bare Ru(0001) slab, surface Ru atom (bonded to 9 Ru, and to C of the adsorbate; 0.1 Å above the adsorbate-free surface's top heavy atom) beside reacted CoCp(CO)2 (split into C6H5CoO (on Ru) and CO (on Ru)), surface coverage 0.99 nm⁻²
functional: r²SCAN ΔSCF on r²SCAN+rVV10 geometries
remark: its lab check passed, but had no case like this; other products may be lower
binding energy of the Ru 3d5/2 photoemission line (zero at the Fermi level, calibrated using one measured line): 279.94 eV
Ru 3d5/2 chemical shift referenced to the substrate's own Ru 3d5/2 line: -0.06 eV
Ru 3d5/2 initial-state shift vs. the substrate line: -0.23 eV
Ru 3d5/2 core-level shift from the substrate line (final-state part only): 0.17 eV